Calculated properties

wurtzite AlN, carbon-carbon pair (CN–CN), charge +3, spin 1/2, about Cs symmetry, nucleus: N with 4 Al at 1.85 to 1.90 Å, 3.33 Å from the atom with the most spin; r2SCAN on HSE06 geometries (remark: in a test radical the isotropic part was over 25% off the all-electron value); ¹⁴N Fermi contact hyperfine constant: 5.35 MHz; ¹⁴N anisotropic hyperfine constant b (A∥ = a + 2b): 1.43 MHz
dissociation of adsorbed Al(CH3)2BrCl into adsorbed Al(CH3)BrCl and CH3 on the Al-terminated (110) surface of D0₂₃ ZrAl3; RPBE//rev-vdW-DF2; forward activation barrier from the adsorbed reactant: 1.27 eV
wurtzite ZnO with Ca on 25% of the cation sites, (0001) film at -1% biaxial strain, one quasi-random Zn36Ca12O48 cell, lowest unconstrained path found for polarization reversal in 48 formula units; PBEsol (remark: not checked against measurements); ferroelectric switching barrier: 41.6 meV per formula unit
atomic W adsorbate on Si-terminated t-WSi2(112) with 14.5 preadsorbed Si/nm², lateral cell area: 1.24 nm²; rev-vdW-DF2 (remark: this method missed its lab check on clean surfaces; an adsorbed state may be short-lived; the search may have missed a lower arrangement of the layer); E_f vs. bulk W: 0.68 eV; change in adsorption energy relative to the clean surface (positive = weaker binding): -0.78 eV
baddeleyite-type HfO2, tungsten-tin pair (WHf–SnHf), charge 0, spin 1, about C1 symmetry, nucleus: Hf with 7 O at 2.04 to 2.25 Å, 3.41 Å from the atom with the most spin; HSE06 (remark: hardly checked against measurements for such a metal; the isotropic part lacks core polarization); smallest-magnitude principal value of the ¹⁷⁷Hf hyperfine tensor: 5.46 MHz; principal component of A(¹⁷⁷Hf) with the second-largest magnitude: 5.78 MHz; hafnium-177 hyperfine interaction tensor eigenvalue farthest from zero: 6.26 MHz
dissociation of adsorbed HCl into adsorbed Cl and H on the Si-terminated NbSi2(10-12) surface precovered with 3.9 SiCl per nm², lateral cell area: 1.53 nm²; rev-vdW-DF2 (remark: not checked against measurements); ΔE_r (each adsorbed species calculated separately): -0.83 eV
amorphous In-Zn oxide (In:Zn = 5:1), O atom (bonded to 4 In; 3.35 Å from the defect) at an O vacancy (charge 0; the missing O was bonded to 1 In and 2 Zn; nearest metals Zn at 1.6 Å, Zn at 1.6 Å, In at 1.8 Å, In at 3.1 Å and In at 3.6 Å); LAK on r2SCAN geometries (remark: such values missed their lab check; a learned potential made the glass); ¹⁷O quadrupolar coupling constant C_Q: 2.23 MHz
Ge(111) surface with each topmost Ge atom bonded to one H atom, etch step (*Ge)SiH(OH)2 + HF(g) → *GeH + SiHF(OH)2(g) (HF breaking the last Si-Ge back bond), 1.25 nm² slab model; r2SCAN+rVV10 (remark: not checked against measurements); adsorption energy ΔE_ads of the unreacted species (more negative = more strongly bound): -0.50 eV; ΔE (separated reactants → separated products): -1.24 eV; reaction energy before product desorption (relative to isolated reactants): -1.42 eV; desorption energy of the gas-phase product: 0.17 eV
hexagonal La2O3 in No. 164, zirconium-fluorine pair (ZrLa–FO), charge +1, spin 1/2, on the O site with 6 La at a mean 2.73 Å, about C1 symmetry, nucleus: Zr with 5 O at 2.06 to 2.16 Å, part of the defect and with the most spin; PBEsol on HSE06 geometries; Voronoi spin population of the atom: 0.254 electrons
elementary step SiCl4* → SiCl3* + Cl* on the Ni/Si-terminated NiSi(111) surface precovered by 1.9 acac nm⁻², 1.54 nm² cell, acac: acetylacetonate; harmonic transition-state theory on rev-vdW-DF2 (remark: this method missed its lab check on clean surfaces' barriers; the barrier may be too low, as DFT didn't follow the whole path; may be too fast, as any rise to the separated fragments isn't counted); 200 °C forward rate constant, log10(k/s⁻¹): 4.9; 300 °C forward rate constant, log10(k/s⁻¹): 6.4; 400 °C forward rate constant, log10(k/s⁻¹): 7.4; log10 of the reactive uptake coefficient at 300 °C, excluding site blocking by the layer: -5.2
SiH3Cl* → SiH3* + Cl* over Si-terminated TaSi2(10-12) in the presence of 3.9 N(CH3)2 per nm², lateral cell area: 1.53 nm²; harmonic transition-state theory on RPBE//rev-vdW-DF2 (remark: the surface itself rearranges; the layer rearranges into a higher form than its reference, and a lower one may exist); log10 k_b (s⁻¹ per site, unit coverages) at 300 °C: -2.6
gaseous Co2(CO)8, name: dicobalt octacarbonyl; PBE0-D3(BJ)//ωB97X-D3(BJ) (remark: not checked against measurements); vertical detachment energy (VDE) of the anion: 2.81 eV